compound	case	functional	remark	result
organosilicate glass (SiCOH) with CH3/Si = 2/3 (Si27C18O45H54 model)	one triplet O2 molecule	rev-vdW-DF2 on r2SCAN+rVV10 geometries	not checked against measurements; the glass is a bond-switching model; the search can miss sites where the gas takes an electron or reacts; in some cells what the saddle joins is unconfirmed, or the top is approximate, as no saddle converged, or the gas only turns or shifts at the saddle	energy barrier for permeation from the gas phase to the highest saddle point on the most favourable path through the glass, median across 5 simulation cells 0.17 eV; median Ea for diffusion (highest transition state on the easiest route through the glass vs. the most stable site, n = 5 cells) 0.40 eV
compacted amorphous SiO2	one Xe atom, at one cell's bottleneck, in a ring of 9 Si and 9 O atoms, centred 1.83 Å from the nearest atom of the undisturbed glass, closest contact Xe to O 2.68 Å	r2SCAN+rVV10	not checked against measurements; the glass is a bond-switching model	permeation energy barrier ΔE_perm (top of the easiest pathway through the glass, with the free gas as zero) 5.51 eV; activation energy for diffusion, from the most stable site to the top of the easiest path through the glass 4.36 eV; ΔZPE (permeation barrier) 0.02 eV